The (010) surface of Zr2TiNbN4 [C2/m] (6.3 Å film) was studied in r2SCAN meta-GGA, where its electron work function equals 2.93 eV. Within DFT (PBEsol), InPb (010) [C2/m, #12] (3.4 Å film) is found to have an electron work function of 3.95 eV. Within DFT (PBE), AgSn2 (110) [I4/mmm, #139] (9.1 Å film) is found to have an electron work function of 4.21 eV. Within DFT-LDA, a slab cut parallel to the (110) plane of lead selenide (about 15 Å thick, with Ge for the outermost Pb) is found to have an electron work function of 5.20 eV. Within DFT (PBEsol), WMoN2 (10-10) [P-3m1, #164] (9.8 Å film) is found to have an electron work function of 4.51 eV. Within DFT (PBEsol), lithium iron(III) oxide (001) [I4_1/amd, #141] (6.1 Å film) is found to have an electron work function of 4.53 eV. Within DFT (PBEsol), Fe3Ni2 (10-11) [R-3m, #166] (9.9 Å film) is found to have an electron work function of 4.63 eV. Within r2SCAN meta-GGA, B19 MgCd (110) (8.2 Å film) is found to have an electron work function of 3.89 eV.